Simulation summary

With PBEsol, we obtain for Al$_2$Ga$_2$GeO$_8$ (C2/m) a volume of 10.3 Å³/atom.

Calculations on the Ni-In-Bi compound Ni$_3$In$_2$Bi$_2$ (C2/m) with PET-OMat-S (machine-learned potential) yield a volume of 20.0 Å³/atom.

With MACE-MPA-0 (machine-learned potential), we obtain for Sn5PbS4Se2 (Amm2) a volume of 26.6 Å³/atom.

With PBE, we obtain for the tantalum vanadium boride TaV$_2$B$_6$ (R$\bar{3}$m) a volume of 8.4 Å³/atom.